When Zn₂Ti₃O in P4₁32, no. 213 is calculated with r²SCAN, the ΔHf is -1.2 eV atom⁻¹. We ran r²SCAN+rVV10 on Sb4Se3S3 in P21/m and found that its ΔHf is -0.3 eV atom⁻¹. We ran optB86b-vdW on InBiSe₃ in R3̄m, no. 166 and found that its ΔHf is -0.4 eV atom⁻¹. When PtNiSi₂ in Pmc2₁, no. 26 is calculated with r²SCAN, the ΔHf is -0.6 eV atom⁻¹. When CuY₂Sb₄ in C2/m, no. 12 is calculated with r²SCAN+rVV10, the ΔHf is -0.8 eV atom⁻¹. When WTi₂ in P3̄m1, no. 164 is calculated with GGA-PBEsol, the ΔHf is 0.0 eV atom⁻¹. When Ca24Co5InO36 in P-3 is calculated with HSE, the ΔHf is -2.4 eV atom⁻¹. When NaSn3Se6 in C2/m is calculated with r²SCAN, the ΔHf is -0.6 eV atom⁻¹. We ran r²SCAN on Al₈Sb₇N in F4̄3m, no. 216 and found that its ΔHf is -0.2 eV atom⁻¹. When RhFeTc₂ in I4̄m2, no. 119 is calculated with r²SCAN, the ΔHf is 0.0 eV atom⁻¹. When Zr3PtC in Cmcm is calculated with HSE, the ΔHf is -1.0 eV atom⁻¹. We ran r²SCAN on Hf₅Ga₂N₃ in R3̄m, no. 166 and found that its ΔHf is -1.3 eV atom⁻¹. When Nb6RuZn in Pm-3 is calculated with r²SCAN, the ΔHf is -0.2 eV atom⁻¹. We ran r²SCAN on Zn₁₅CrGe₁₆P₃₂ in I4̄, no. 82 and found that its ΔHf is -0.3 eV atom⁻¹. When TaSc₃N₄ in Pm3̄m, no. 221 is calculated with r²SCAN, the ΔHf is -2.0 eV atom⁻¹. We ran r²SCAN on Zr5Sn3Si in P63/mcm and found that its ΔHf is -0.8 eV atom⁻¹. When Mg₁₇YBa in R3m, no. 160 is calculated with r²SCAN, the ΔHf is 0.0 eV atom⁻¹. We ran r²SCAN on Dy5Zn3 in P4/mmm and found that its ΔHf is -0.3 eV atom⁻¹. When HoGa31O48 in P1 is calculated with r²SCANh, the ΔHf is -2.1 eV atom⁻¹. When GaMgAgTe₃ in Cm, no. 8 is calculated with HSE06+D3, the ΔHf is -0.5 eV atom⁻¹. We ran DFT-LDA on ZrGe₂O₆ in P3̄1m, no. 162 and found that its ΔHf is -2.6 eV atom⁻¹. When NiMg₂O₃ in C2/m, no. 12 is calculated with r²SCAN+U+rVV10, the ΔHf is -2.4 eV atom⁻¹. We ran r²SCAN on La2Ni2In in Pbam and found that its ΔHf is -0.4 eV atom⁻¹. We ran r²SCAN+rVV10 on YCI in C2/m and found that its ΔHf is -1.1 eV atom⁻¹. When LiBeBO3 in P-1 is calculated with r²SCAN+rVV10, the ΔHf is -2.7 eV atom⁻¹. We ran r²SCAN on Al₄Mo in Cm, no. 8 and found that its ΔHf is -0.3 eV atom⁻¹. When β-Ag₂Te in P2₁/c, no. 14 is calculated with r²SCAN+rVV10, the ΔHf is -0.1 eV atom⁻¹. In the lab, it shows a formation enthalpy of -36 kJ/mol (monoclinic, 298 K). When HfNb7Si8O32 in I-42m is calculated with r²SCAN, the ΔHf is -2.9 eV atom⁻¹. When BaMnO4 in Pnma is calculated with r²SCANh, the ΔHf is -2.1 eV atom⁻¹. Experiment gives it a formation enthalpy of -1225.9 kJ/mol (single crystal, 298 K). When CuK₂Sb in Cmcm, no. 63 is calculated with r²SCAN+rVV10, the ΔHf is -0.4 eV atom⁻¹. When NiNb₂Se₄ in P3̄m1, no. 164 is calculated with r²SCAN+rVV10, the ΔHf is -0.8 eV atom⁻¹. When Bi₄SrTe₇ in P3̄m1, no. 164 is calculated with HSE06+D3, the ΔHf is -0.5 eV atom⁻¹.